We ran DFT-PBE on lutetium tantalate in P4̄m2 (fixed ScTaO₄ cell) and found that its calculated band gap is 2.05 eV.